* MoSi2-type TaNi₂, after r2SCAN structural relaxation: DFT-r2SCAN (remark: the lattice has imaginary phonons at 295 K in one or more functionals) product ρλ of resistivity and mean free path (constant mean free path, along a) 12.4 ×10⁻¹⁶ Ω m², product ρλ of resistivity and mean free path (constant mean free path, along c) 16.3 ×10⁻¹⁶ Ω m², product ρλ of resistivity and mean free path (constant mean free path, from the conductivity's mean over directions) 13.4 ×10⁻¹⁶ Ω m²
* La1 Ni1 Sb1 (space group #194), after r2SCAN structural relaxation: r²SCAN + SOC product ρλ of resistivity and mean free path (constant mean free path, along a) 31.6 ×10⁻¹⁶ Ω m², product ρλ of resistivity and mean free path (constant mean free path, along c) 80.2 ×10⁻¹⁶ Ω m², product ρλ of resistivity and mean free path (constant mean free path, from the conductivity's mean over directions) 39.6 ×10⁻¹⁶ Ω m²
* IrO2 (space group P42/mnm), r2SCAN structure: DFT-r2SCAN product ρλ of resistivity and mean free path (constant mean free path, along a) 10.7 ×10⁻¹⁶ Ω m², product ρλ of resistivity and mean free path (constant mean free path, along c) 15.8 ×10⁻¹⁶ Ω m², product ρλ of resistivity and mean free path (constant mean free path, from the conductivity's mean over directions) 12.0 ×10⁻¹⁶ Ω m²
* Hg3 Li1 (space group #194), after r2SCAN structural relaxation: DFT-HSE06 product ρλ of resistivity and mean free path (constant mean free path, along a) 14.0 ×10⁻¹⁶ Ω m², product ρλ of resistivity and mean free path (constant mean free path, along c) 10.3 ×10⁻¹⁶ Ω m², product ρλ of resistivity and mean free path (constant mean free path, from the conductivity's mean over directions) 12.5 ×10⁻¹⁶ Ω m²
* L21 ScNi₂Ga: r²SCAN + SOC (remark: not checked against measurements) product ρλ of resistivity and mean free path (constant mean free path) 8.76 ×10⁻¹⁶ Ω m²
* C2 Mo1 Y1 (space group #62), geometry optimized at the r²SCAN level, axis convention b < a < c: r²SCAN + SOC product ρλ of resistivity and mean free path (constant mean free path, along a) 28.4 ×10⁻¹⁶ Ω m², product ρλ of resistivity and mean free path (constant mean free path, along b) 16.7 ×10⁻¹⁶ Ω m², product ρλ of resistivity and mean free path (constant mean free path, along c) 21.1 ×10⁻¹⁶ Ω m², product ρλ of resistivity and mean free path (constant mean free path, from the conductivity's mean over directions) 21.1 ×10⁻¹⁶ Ω m²
* Ru5 Si3 (space group #55), at the r2SCAN equilibrium geometry, lattice constants ordered c < a < b: LAK product ρλ of resistivity and mean free path (constant mean free path, along a) 20.3 ×10⁻¹⁶ Ω m², product ρλ of resistivity and mean free path (constant mean free path, along b) 25.4 ×10⁻¹⁶ Ω m², product ρλ of resistivity and mean free path (constant mean free path, along c) 10.2 ×10⁻¹⁶ Ω m², product ρλ of resistivity and mean free path (constant mean free path, from the conductivity's mean over directions) 16.1 ×10⁻¹⁶ Ω m²
* Cu3Au-type PtCu₃: DFT-PBEsol (remark: not checked against measurements) product ρλ of resistivity and mean free path (constant mean free path) 8.64 ×10⁻¹⁶ Ω m²
* MgZn2-type YRe₂, after r2SCAN structural relaxation: DFT-PBEsol product ρλ of resistivity and mean free path (constant mean free path, along a) 14.6 ×10⁻¹⁶ Ω m², product ρλ of resistivity and mean free path (constant mean free path, along c) 10.9 ×10⁻¹⁶ Ω m², product ρλ of resistivity and mean free path (constant mean free path, from the conductivity's mean over directions) 13.1 ×10⁻¹⁶ Ω m²
* V2GeC (space group P63/mmc), r2SCAN structure: LAK product ρλ of resistivity and mean free path (constant mean free path, along a) 12.6 ×10⁻¹⁶ Ω m², product ρλ of resistivity and mean free path (constant mean free path, along c) 11.2 ×10⁻¹⁶ Ω m², product ρλ of resistivity and mean free path (constant mean free path, from the conductivity's mean over directions) 12.1 ×10⁻¹⁶ Ω m²
* filled skutterudite Co₄SnSb₁₂, after r2SCAN structural relaxation: LAK product ρλ of resistivity and mean free path (constant mean free path) 27.2 ×10⁻¹⁶ Ω m²
* Au4 In6 Rb1 (space group #187), after r2SCAN structural relaxation: DFT-HSE06 product ρλ of resistivity and mean free path (constant mean free path, along a) 22.0 ×10⁻¹⁶ Ω m², product ρλ of resistivity and mean free path (constant mean free path, along c) 12.5 ×10⁻¹⁶ Ω m², product ρλ of resistivity and mean free path (constant mean free path, from the conductivity's mean over directions) 17.5 ×10⁻¹⁶ Ω m²